{"formula": "Ho8Cr7O28(SO4)", "sg": "I222", "xc": "r2SCAN+U", "remark": "4f moments left out", "maximum on-site magnetic moment [μ_B]": 1.44, "magnetization [T]": 0.15, "energy advantage of parallel spin alignment over the best alternative arrangement [meV per magnetic atom]": 4}
{"formula": "As4Se3", "sg": "Pnma", "case": "(001) surface", "xc": "r2SCAN+rVV10", "γ_surf [J/m2]": 0.2}
{"formula": "Au3CaPd4", "sg": "Pmma", "xc": "r²SCAN", "B0 [GPa]": 124}
{"formula": "Ni2Cu", "sg": "I4/mmm", "xc": "r²SCAN", "net spin moment [Bohr magnetons per atom]": 0.0}
{"formula": "hcp Zn", "xc": "r²SCAN", "net spin moment [Bohr magnetons per atom]": 0.0}
{"formula": "phoenicochroite (CrO5Pb2)", "xc": "r²SCAN", "G [GPa]": 14, "elastic modulus [GPa]": 37}
{"formula": "Ag2GeHgS4", "sg": "Pc", "xc": "HSE", "net spin moment [Bohr magnetons per atom]": 0.0}
{"formula": "B4Fe3(112) slab", "sg": "Immm", "case": "no spin", "xc": "r²SCAN", "E_vac − EF [eV]": 5.3}